First-principles data

formula  system  method  remark  effective formation energy (against the bulk, stoichiometric crystal at 300 °C) [eV]
W adatom on WSi2(101) (C11b, Si termination)  bulk-terminated, minimum-surface-energy termination  RPBE  not checked against measurements; uses lower magnetic states in which it wasn't relaxed; this ideal face wouldn't be stable in equilibrium; may not be converged with the cell's size  2.11